{"compound": "NbV5Sb2", "space_group": "P-4m2, #115", "method": "r²SCAN", "permittivity at 633 nm (ε1)": -2.0, "permittivity at 633 nm (ε2)": 32}
{"compound": "Fe3RhIr3", "space_group": "P6_3/m, #176", "method": "r²SCAN", "mean Bader charge (Fe) [e]": 0.66, "mean Bader charge (Rh) [e]": -0.48, "mean Bader charge (Ir) [e]": -0.50}